Calculated properties

We ran LAK on r2SCAN geometries on an O atom (bonded to 4 In at 2.13 to 2.31 Å) in a-InGaZnO (In:Ga:Zn = 4:1:1) (quenched, defect-free, sample ID 6) (remark: such values missed their lab check; a learned potential made the glass) and found that its C_Q (e²qQ/h) of ¹⁷O is 2.10 MHz.

We ran r2SCAN ΔSCF on an In atom (neighbours O at 2.14, 2.18, 2.19, 2.41 and 2.43 Å; H at 1.78 Å; nearest metal Ga at 3.20 Å; 1.78 Å from the defect) at an O vacancy holding one H (charge -1; as H on metal; the missing O was bonded to 1 In, 1 Ga and 1 Zn; nearest metals Zn at 1.7 Å, In at 2.0 Å, Ga at 2.6 Å, Ga at 3.4 Å and Ga at 3.6 Å) in amorphous InGaZnO4 quenched at 3 K/ps (remark: not checked against measurements; a learned potential made the glass; metals trap two of the electrons, and in HSE06 such forms are almost never as stable as charge +1; without the cell's charged background, about 0.2 eV higher per unit of positive charge) and found that its In 3d binding energy relative to the average for indium in the defect-free film is 0.23 eV.

We ran RPBE on r2SCAN+rVV10 geometries on a ferroelectric o-phase (Pca21) ZrO2 (111) layer between two grounded Ru (0001) contacts (6 cation planes thick, hcp Ru strained to fit the film, abrupt single-domain model, polarization counted from cubic fluorite, with 1/2 F added for each outermost cation at its top interface, at the bottom electrode) (remark: the same calculation in r2SCAN+rVV10 missed its lab check; rough, as the potential in the film isn't linear; includes any change in the interface's bonding) and found that its electron barrier change ΔΦn upon polarization switching (away from the electrode minus toward it) is -0.14 eV.

We ran G0W0@ωB97X-D3(BJ)//ωB97X-D3(BJ) on gaseous SiMe3(hfac) (name: (hexafluoroacetylacetonato)trimethylsilane) (remark: not checked against measurements) and found that its EB of occupied level 28 (numbered from the HOMO, degenerate levels grouped) is 24.8 eV, its EB of occupied level 29 (numbered from the HOMO, degenerate levels grouped) is 26.1 eV, its EB of occupied level 30 (numbered from the HOMO, degenerate levels grouped) is 33.0 eV, its EB of occupied level 31 (numbered from the HOMO, degenerate levels grouped) is 38.4 eV and its EB of occupied level 32 (numbered from the HOMO, degenerate levels grouped) is 41.2 eV.

We ran HSE06 on a substitutional tin impurity at the selenium site (SnSe) in ordered ZnSe0.25S0.75 in P-43m, #215 (ordered alloy, elemental reference states for all atomic chemical potentials) (remark: not checked against measurements) and found that its formation energy with the Fermi level at midgap is 4.81 eV, its stable charge state q at midgap EF is 0.00 e, its ΔEf(q = +4) with the Fermi energy at the VBM is 0.99 eV, its ΔEf(q = +1) with the Fermi energy at the VBM is 3.33 eV, its ΔEf(q = 0) with the Fermi energy at the VBM is 4.81 eV and its ΔEf(q = -1) with the Fermi energy at the VBM is 6.90 eV.

When the band of the wag of H bonded to Hf and Si (mixed with the bend of SiH bonded to Hf and two O; bend of OH bonded to two Hf; the higher in wavenumber of 2 such; one mode per cell) at the reacting site after the step O-H* + SiH3(NSi2H6) → O-SiH3* + disilazane on hydroxylated monoclinic HfO2(-111), with 2.3 terminal OH and 2.3 bridging OH per nm² (1.3 nm² cell) is calculated with rev-vdW-DF2 (remark: not checked against measurements; the product may have lower forms), the absolute IR intensity A per cell (E-field perpendicular to the surface) is 0.4 km/mol.

We ran ωB97X-D3(BJ) on the pre-reaction complex of the gas-phase silylation NiCl2 + Si2Cl6 → Ni(SiCl3)Cl + SiCl4 (triplet state) and found that its r_Ni–Cl (bond cleaved in the reaction) is 2.20 Å, its Mayer bond order (MBO) of the Ni–Cl bond cleaved during the reaction is 0.77, its internuclear distance R(Si-Si) of the bond that undergoes scission is 2.33 Å, its Mayer index for the Si–Si bond that undergoes scission is 0.89, its Ni–Si separation for the bond created by the reaction is 3.41 Å and its Mayer bond order (MBO) of the Ni–Si bond created during the reaction is 0.02.

When the reaction H* + H* → H2(g) (recombinative desorption) at two bonded surface atoms (Ga-H and As-H) on otherwise clean GaAs(110), strained by −3.0% in its plane (1.27 nm² cell) is calculated with transition-state theory on HSE06-D3(BJ)//r2SCAN+rVV10 (remark: r2SCAN+rVV10 missed its lab check on barriers; a higher saddle may lie on the way), the common logarithm of the reaction rate constant over the barrier (s⁻¹) at T = 400 °C is 3.1, the common logarithm of the reaction rate constant over the barrier (s⁻¹) at T = 550 °C is 5.0 and the common logarithm of the reaction rate constant over the barrier (s⁻¹) at T = 700 °C is 6.3.

When Fe on Ga's site next to interstitial N in wurtzite GaN in P63mc (charge 0, spin 2, about Cs symmetry, nucleus: Ga with 4 N at 1.94 to 1.96 Å, 3.16 Å from the atom with the most spin, mean of 2 alike) is calculated with DD-PBE0 on HSE06 geometries (remark: the isotropic part lacks core polarization), the gallium-69 contact hyperfine constant is 9.62 MHz and the dipolar hyperfine coupling T(⁶⁹Ga) (A∥ = A_iso + 2T) is 1.00 MHz.

When the recoil ejection of CuCl from the surface of surface obtained by adding 8.4 Cl atoms per nm² to bare Cu(110) (outward-normal kick to the whole CuCl group incl. shared ligands, 7 Cu-Cu, 1 Cu-Cl and 2 Cl-Cu bonds to the surface, Cu 1.82 Å below the highest atom, 0.72 nm² cell, 0 K, single trajectory at 5.587 eV recoil) is calculated with r2SCAN molecular dynamics, the force pulling the CuCl fragment back toward the surface at 141.97 fs is 0.92 eV/Å, the force pulling the CuCl fragment back toward the surface at 167.93 fs is 0.85 eV/Å, the force pulling the CuCl fragment back toward the surface at 203.66 fs is 0.75 eV/Å and the force pulling the CuCl fragment back toward the surface at 243.84 fs is 0.27 eV/Å.

We ran r²SCAN on an O atom (bonded to 2 Ga and 1 Zn; 1.84 Å from the defect) at an O vacancy (charge +2; the missing O was bonded to 1 Ga and 3 Zn; nearest metals Zn at 2.2 Å, Ga at 2.2 Å, Zn at 2.2 Å, Zn at 2.6 Å and Ga at 3.2 Å) in a-InGaZnO (In:Ga:Zn = 2:1:3) (remark: such values missed their lab check; a learned potential made the glass; includes a lasting rearrangement of the glass) and found that its C_Q (e²qQ/h) of ¹⁷O is 4.45 MHz and its electric field gradient asymmetry parameter is 0.54.

When the aqueous cleavage of the Si-O bond of Si(OH)3-OH by H3PO4 (4 further explicit waters, etchant at 1 mol/L, associative path) is calculated with ωB97M-V/SMD//B3LYP-D4 (remark: this method missed its lab check), the Gibbs free energy of activation ΔG‡ at 25 °C for the greatest climb from the reactants or any previously reached minimum is 67.5 kJ/mol, the log10 of the reaction rate per bond in 1/s from the Eyring equation at 25 °C with 1 M etchant is 1.0 and the log10 of the bimolecular Eyring rate constant per bond (L mol⁻¹ s⁻¹, 25 °C, dilute limit) is 1.0.

When an O vacancy near the interface between amorphous Al2O3 and bixbyite In2O3(001), Al2O3 on top (z = 3.1 Å into a-Al2O3 (z = 0 at interface 2), bonding neighbors: 3 Al) is calculated with TASK (remark: one site in one model; not converged with the cell's size; a lower structure may be missing; the same calculation in HSE06 missed its lab check), the effective correlation energy U for defect charge q = +1 is -1.25 eV.

We ran rev-vdW-DF2 on subsurface boron occupying an interstitial position in Si-terminated NbSi2(10-12) (1.0 boron atoms per nm², in the most stable of the sites lying 2.15 to 4.3 Å under the surface) and found that its largest host-lattice atomic displacement u_max is 0.48 Å and its lattice distortion energy of the host is 1.19 eV.

We ran ωB97M-V//ωB97X-D3(BJ) on gaseous CoCp(thf) (name: (cyclopentadienyl)(tetrahydrofuran)cobalt) (remark: not checked against measurements; the ion is at best metastable) and found that its vertical detachment energy (VDE) of the anion as a loosely bound fragment complex is 1.06 eV.

We ran rev-vdW-DF2 on the reaction Al(C2H5)2(Cp)* → Al(C2H5)(Cp)* + C2H5* on Al-terminated NiAl(100) (remark: this method missed its lab check) and found that its ETS − E(gas-phase reactant) is -2.47 eV.